Calculations on rubidium hexafluoroantimonate (RbSbF₆) in No. 225 with DFT-r2SCAN yield an atomic volume of 26 Å3/atom. With DFT-r2SCAN, we obtain for GaNiMn in No. 189 a calculated density of 7.61 g cm⁻³, an E_hull (compound itself excluded from the hull) of 82 meV atom⁻¹, a cohesive energy (E_coh) of 3.86 eV/atom and an electronic density of states at the Fermi level N(E_F) of 0.43 per eV per atom. Calculations on Cu₃NaI₄ in No. 215 with r²SCAN+rVV10 yield a calculated direct gap E_g^dir of 1.80 eV. Experimentally, CaGa2Se4 (BaIn2Se4 type, Fddd) has a density of 4.68 g/cm³ (directly measured density). Calculations on CaGa2Se4 in I-4 with r²SCAN+D3 yield a calculated density of 4.55 g cm⁻³ and an E_hull (compound itself excluded from the hull) of 53 meV atom⁻¹. Calculations on Mg2AsN3 in Cmc21 with DFT-HSE06 yield a formation energy from the elements of -0.5 eV/atom. Calculations on ZrNa₂S₃ in No. 12 with DFT-HSE06 yield a calculated direct gap E_g^dir of 2.82 eV. Calculations on Ni₇O₈ in No. 123 with PBE+U yield a magnetic moment of 0.0 μB/atom. Calculations on dinickel nitride (Ni₂N) in No. 123 with DFT-r2SCAN yield a shear elastic modulus of 85 GPa and a Young's modulus (Y) of 229 GPa. With DFT-r2SCAN, we obtain for CuFeC₂O₆ in No. 2 an atomic volume of 9 Å3/atom. With HSEsol, we obtain for SrRaI₄ in No. 141 an atomic volume of 45 Å3/atom. With DFT-HSE06, we obtain for Bi₃Ba₄LiO₁₂ in No. 229 an atomic volume of 15 Å3/atom. Calculations on SnMnF₆ in No. 225 with r²SCAN+U yield a formation energy from the elements of -2.8 eV/atom. Calculations on gadolinium orthovanadate (GdVO₄) in No. 152 with DFT-HSE06 yield a calculated direct gap E_g^dir of 4.93 eV. Calculations on Nd₂BC in No. 12 with r²SCAN+rVV10 (remark: 4f levels left out) yield a calculated E_g of 0.0 eV. Calculations on LiNbN2 in I41/amd with DFT-r2SCAN yield a magnetic moment of 0.0 μB/atom. With DFT-r2SCAN, we obtain for Zr₄H₃ in No. 141 a formation energy from the elements of -0.4 eV/atom.